DFT results

3R-In2ZnS4 | r²SCAN+rVV10 | E_exf per unit area: 35.0 meV Å⁻² | E_exf (no vdW term): 18.7 meV Å⁻²